Simulation summary

Crystal & Symmetry & System & Functional & Remark & Result \\
\hline
In$_2$Al$_3$As$_5$ (indium aluminum arsenide) & R3m & (0001) plane strained biaxially by +3% & GFN1-xTB (tight binding) & - & strain-induced change in total energy 11.34 meV/atom; mean in-plane normal stress in the tension-positive convention 2.494 GPa \\
InGaSeTe & P3m1 & strained +0.75% in shear between [0001] and [11$\bar{2}$0] & PET-OMat-S+D3(BJ) (machine-learned potential) & - & strain-induced change in total energy 0.027 meV/atom; shear stress 0.057 GPa \\
CoNi$_3$Si$_8$ (cobalt nickel silicide) & Cmmm & ε_[001] = +3%, uniaxial & GFN1-xTB (tight binding) & - & strain-induced change in total energy 3.369 meV/atom; stress along the uniaxial loading direction (positive for tension) 1.978 GPa \\
intermetallic W$_2$Mo$_3$ & C2/m & ε_[100] = +1.5%, uniaxial & SevenNet-0 (machine-learned potential) & - & strain-induced change in total energy 0.333 meV/atom; stress along the uniaxial loading direction (positive for tension) 0.269 GPa \\
intermetallic Fe$_2$Co$_3$Pt$_3$ & P$\bar{4}$m2 & (001) plane strained biaxially by -0.8% & CHGNet 0.3.0 (machine-learned potential) & - & strain-induced change in total energy 0.257 meV/atom; mean in-plane normal stress in the tension-positive convention -0.384 GPa \\
cuprite (cuprous oxide) & - & (111) plane strained biaxially by +1.2% & PET-OMAD-S (machine-learned potential) & - & strain-induced change in total energy 0.403 meV/atom; mean in-plane normal stress in the tension-positive convention 0.305 GPa \\
ScInGaN$_3$ (scandium indium gallium nitride) & P3m1 & ε_[1$\bar{1}$00] = +1.5%, uniaxial & DFT-PBE & - & strain-induced change in total energy 1.566 meV/atom; stress along the uniaxial loading direction (positive for tension) 2.469 GPa \\
Cu$_2$InGaSe$_4$ (copper indium gallium selenide) & I$\bar{4}$ & strained +4.5% in shear between [001] and [100] & PW91 & doubtful: it includes the strain energy of another functional's geometry & strain-induced change in total energy 5.046 meV/atom \\